DFT results

* β-Ga$_{2}$O$_{3}$ [C2/m], Mg substituting for Ga neighboring In substituting for Ga, charge 0, spin 1/2, on the Ga site with 6 O at a mean 2.00 Å and the Ga site with 6 O at a mean 2.00 Å, about C1 symmetry, nucleus: Ga with 4 O at 1.81 to 1.91 Å, 1.91 Å from the atom with the most spin: DD-PBE0 on HSE06 geometries (remark: the isotropic part lacks core polarization) isotropic ⁶⁹Ga hyperfine coupling a -77.1 MHz, axial ⁶⁹Ga hyperfine coupling b (A∥ = a + 2b) 2.25 MHz
* wurtzite GaN, Fe substituting for Ga neighboring Cd substituting for Ga, charge 0, spin 2, about C1 symmetry, nucleus: Ga with 4 N at 1.93 to 1.98 Å, 3.18 Å from the atom with the most spin: DFT-HSE06 (remark: the isotropic part lacks core polarization) isotropic ⁶⁹Ga hyperfine coupling a 12.5 MHz, axial ⁶⁹Ga hyperfine coupling b (A∥ = a + 2b) 1.46 MHz
* zinc-blende GaAs [F$\bar{4}$3m], Fe at an interstitial site, charge +1, spin 3/2, about C3v symmetry, nucleus: Ga with 4 As at 2.45 to 2.47 Å, 4.75 Å from the atom with the most spin, mean of 3 alike: DD-PBE0 on HSE06 geometries (remark: the isotropic part lacks core polarization) isotropic ⁶⁹Ga hyperfine coupling a 10.6 MHz, axial ⁶⁹Ga hyperfine coupling b (A∥ = a + 2b) 0.86 MHz